Simulation summary

the [Zr(H2O)8]⁴⁺ ion in water (square antiprism, S = 0) was studied in B3LYP-D4/C-PCM with 12 explicit outer waters, where its mean bond length ⟨Zr–Ow⟩ equals 2.227 angstrom, its mean H-bond count with outer waters (solute as donor) equals 14.7 and its average hydrogen-bond number ⟨NHB⟩ (donor: outer waters, acceptor: solute) equals 0.3.